Computed values

Crystal & Space group & System & Theory & Remark & Result \\
\hline
PtGeSb & P2_1/c & (010) surface, 6.4 Å film & r²SCAN & doubtful: the gap is so narrow that the bands may be crossed or inverted & theoretical smallest valence-to-conduction band gap at the same k-point 0.500 eV \\
Zr2TiSiO8 & Cmm2 & Sb replacing Ti, 1 in 4 & GGA-PBEsol & - & theoretical HOMO-LUMO gap 0.075 eV \\
CaY2ZrAs4 & P2/m & La replacing Ca, 1 in 4 & GGA-PBEsol & - & density of states within about 0.4 eV of the Fermi energy 0.180 states/eV per atom \\
Rb2NbCl6 & Fm-3m & Br replacing Cl, 1 in 24 & r2SCAN+SOC & - & energy of substitution 0.4 eV \\
CaBi2SnO6 & R3 & neutral He interstitial defect, 40-atom cell & r2SCAN50 & - & theoretical largest gap near EF 7.120 eV; theoretical HOMO-LUMO gap 7.120 eV \\
K2LaReN4 & I-4 & (100) surface, 15.2 Å film & LDA & - & electron affinity (EA) 2.0 eV \\
AuCoS2 & P2/c & neutral Au antisite on the S site, 32-atom cell & r²SCAN & - & mean outward NN displacement Δr around the defect 0.095 angstrom; largest displacement magnitude among host-lattice atoms 1.116 angstrom \\
ScTi4Ir5 & P4/mmm & (110) surface, 8.3 Å film & HSEsol & - & electron work function 4.5 eV \\
ZrTaRu & I4mm & (110) surface, 11.3 Å film & MACE-MPA-0 (machine-learned potential) & - & surface energy per unit area 2.0 J/m^2 \\
Zr3IrGa5 & P31m & - & BEEF-vdW & - & density of states within about 0.4 eV of the Fermi energy 0.445 states/eV per atom \\
HfZr2Se2Te4 & P1 & As substituting for Te (site 1 of 4), 1 in 16 & PET-MAD-S 1.6 (machine-learned potential) & doubtful: it includes the strain energy of another functional's geometry & energy of substitution 0.9 eV \\
CdPtRh2O6 & Cmmm & F replacing O (2-fold site), 1 in 24 & r²SCAN & - & density of states within about 0.4 eV of the Fermi energy 0.602 states/eV per atom \\
Y2PtAl & P4/mmm & (110) surface, 5.0 Å film & r²SCAN & - & average nearest-neighbour interatomic distance 2.873 angstrom; distance between the top and bottom atomic planes of the slab 2.717 angstrom; shortest nearest-neighbor distance 2.797 angstrom \\
CoCu3Al6 & P3m1 & Si replacing Al (site 6 of 6), 1 in 18 & r²SCAN & - & energy of substitution 1.0 eV \\
Sr2AuSb & Fm-3m & (110) surface, 8.2 Å film & GGA-PBEsol & - & electron affinity (EA) 3.1 eV \\
LiAuH2 & R-3m & (11-20) surface, 7.8 Å film & r2SCAN+D3(BJ)-ATM & - & surface energy per unit area 0.5 J/m^2 \\